Simulation summary

hydroxylated (101) surface of α-cristobalite SiO2, 4.9 OH nm⁻², all single silanols, reaction O-AlMe2* + H2O → O-AlMe(OH)* + CH4 (co-reactant's ligand exchange; following O-H* + AlMe3 → O-AlMe2* + CH4; the grafted Al is bonded to one O and one OH of the surface), 1.63 nm² cell by transition-state theory on rev-vdW-DF2//r2SCAN+rVV10 (remark: r2SCAN+rVV10 missed its lab check on barriers) => decadic logarithm of the rate per available site in 1/s, from the gas phase over the barrier, at 1 Torr and 200 °C 4.5, decadic logarithm of the rate per available site in 1/s, from the gas phase over the barrier, at 1 Torr and 300 °C 4.1, decadic logarithm of the rate per available site in 1/s, from the gas phase over the barrier, at 1 Torr and 400 °C 3.7, log10 k_ads→TS (k in s⁻¹) at 100 °C 3.9, log10 k_ads→TS (k in s⁻¹) at 200 °C 5.4, log10 k_ads→TS (k in s⁻¹) at 300 °C 6.5